Ni6SnAs (P4/mmm) was studied in DFT (r2SCAN), where its DOS(E<sub>F</sub>) equals 0.50 per eV per atom.